We ran DFT-r2SCAN on Ac3Cs2KTe6 (C2/m) and found that its E_f is -1.78 eV/atom.
When ordered Ge0.5Sn0.5SSe (Pm) is calculated with rVV10, the E_f is -0.26 eV/atom.
We ran PET-OMAD-S (machine-learned potential) on H6Na2Pd (Fm-3m) and found that its E_f is -0.25 eV/atom.
When N2NaTa (R-3m) is calculated with DFT (LDA) (remark: doubtful: it includes the strain energy of another functional's geometry), the E_f is -1.20 eV/atom.
When CaInPbSc (F-43m) is calculated with MS2, the E_f is -0.40 eV/atom.
When CdZnGe2Sb4 (I-4) is calculated with DFT-HSE06, the E_f is -0.04 eV/atom.
When CrFe4 (I4/mmm) is calculated with SCAN (remark: doubtful: it includes the strain energy of another functional's geometry), the E_f is -0.01 eV/atom.
When NiSiZr (I4/mmm) is calculated with DFT-HSE06 (remark: doubtful: it includes the strain energy of another functional's geometry), the E_f is -0.88 eV/atom.
When Au2Cu2InSn (I4mm) is calculated with DFT-HSE06, the E_f is -0.14 eV/atom.
We ran vdW-DF3-opt1 on Ag2LiNbS2Se2 (P2) and found that its E_f is -0.67 eV/atom.
When HfReSe2Te2 (P-6m2) is calculated with DFT-HSE06 (remark: doubtful: it includes the strain energy of another functional's geometry), the E_f is -0.36 eV/atom.
We ran WC on Sr3SeTe2 (P-3m1) and found that its E_f is -1.99 eV/atom.